Q: What does B2GP-PLYP-D3(BJ)//ωB97X-D3(BJ) give for the gas-phase dissociative electron attachment e⁻ + SeMe(CF3) → SeMe + CF3⁻ (remark: not checked against measurements)?
A: The thermochemical threshold energy at 0 K is 1.01 eV.

Q: What does B2GP-PLYP-D3(BJ)//ωB97X-D3(BJ) give for the gas-phase ion-pair formation e⁻ + ZnMe(Me-amd) → ZnMe⁺ + Me-amd⁻ + e⁻ (Me-amd: N,N'-dimethylacetamidinato) (remark: not checked against measurements)?
A: The thermochemical threshold energy at 0 K is 9.24 eV.

Task: estimate the PBE0-D3(BJ)//ωB97X-D3(BJ) result for the gas-phase dissociative electron attachment e⁻ + SiF3(acac) → SiF2(acac)⁻ + F (acac: acetylacetonato) (remark: not checked against measurements).
Answer: thermochemical threshold energy at 0 K 4.59 eV

Task: estimate the ωB97M-V//ωB97X-D3(BJ) result for the gas-phase dissociative electron attachment e⁻ + ZrCpBr → ZrCp + Br⁻ (remark: not checked against measurements; a ground state's spin is unsure).
Answer: thermochemical threshold energy at 0 K 1.70 eV

Task: estimate the B2GP-PLYP-D3(BJ)//ωB97X-D3(BJ) result for the dissociative attachment process e + SiH₂(NH₂)₂ → H + SiH(NH₂)₂⁻ in the gas phase (remark: not checked against measurements).
Answer: thermochemical threshold energy at 0 K 3.18 eV

Q: What does B2GP-PLYP-D3(BJ)//ωB97X-D3(BJ) give for the gas-phase dissociative electron attachment e⁻ + SnCl4(SMe2) → SnCl3(SMe2)⁻ (as loosely held pieces) + Cl (remark: not checked against measurements)?
A: The thermochemical threshold energy at 0 K is -0.42 eV.

Q: What does r2SCAN-D4//ωB97X-D3(BJ) give for the gas-phase dissociative electron attachment e⁻ + POI → PI + O⁻ (remark: not checked against measurements)?
A: The thermochemical threshold energy at 0 K is 4.73 eV.

Q: What does CCSD(T)//ωB97X-D3(BJ) give for the gas-phase dissociative electron attachment e⁻ + IrH(CO)2 → Ir(CO)2 + H⁻ (remark: not checked against measurements; includes a large, rough spin-orbit shift)?
A: The thermochemical threshold energy at 0 K is 2.12 eV.

Task: estimate the r2SCAN-D4//ωB97X-D3(BJ) result for the gas-phase dipolar dissociation e⁻ + Cu(PH₃) → PH₃⁺ + Cu⁻ + e⁻ (remark: not checked against measurements).
Answer: thermochemical threshold energy at 0 K 9.19 eV

Task: estimate the B2GP-PLYP-D3(BJ)//ωB97X-D3(BJ) result for the gas-phase dissociative ionization e⁻ + BF3(thf) → BF2(thf) + F⁺ + 2 e⁻ (thf: tetrahydrofuran) (remark: not checked against measurements).
Answer: thermochemical threshold energy at 0 K 24.77 eV

Task: estimate the ωB97M-V//ωB97X-D3(BJ) result for the gas-phase dissociative electron attachment e⁻ + TiCpMe2 → TiMe2⁻ + Cp (remark: not checked against measurements; spin-contaminated).
Answer: thermochemical threshold energy at 0 K 3.58 eV

Task: estimate the ωB97M-V//ωB97X-D3(BJ) result for the gas-phase ion-pair formation e⁻ + PhCN → C7H4N⁺ (SMILES N#Cc1[c]cccc1) + H⁻ + e⁻ (parent molecule: benzonitrile) (remark: not checked against measurements).
Answer: thermochemical threshold energy at 0 K 13.02 eV

Task: estimate the CCSD(T)//ωB97X-D3(BJ) result for the gas-phase ion-pair formation e⁻ + AlCpCl → AlCp⁺ + Cl⁻ + e⁻ (remark: not checked against measurements).
Answer: thermochemical threshold energy at 0 K 6.82 eV

Q: What does r2SCAN-D4//ωB97X-D3(BJ) give for the gas-phase dissociative ionization e⁻ + AlH2Et → AlH2 + C2H5⁺ + 2 e⁻ (remark: not checked against measurements)?
A: The thermochemical threshold energy at 0 K is 11.22 eV.

Q: What does PBE0-D3(BJ)//ωB97X-D3(BJ) give for the reaction B₂(OH)₄(g) + e⁻ → HOBB(OH)₂⁻(g) + OH(g) (parent molecule: tetrahydroxydiboron) (remark: not checked against measurements; a ground state's spin is unsure)?
A: The thermochemical threshold energy at 0 K is 6.14 eV.

Task: estimate the B2GP-PLYP-D3(BJ)//ωB97X-D3(BJ) result for the gas-phase ion-pair formation e⁻ + Zn(nPr) → Zn⁺ + nPr⁻ + e⁻ (remark: not checked against measurements).
Answer: thermochemical threshold energy at 0 K 9.89 eV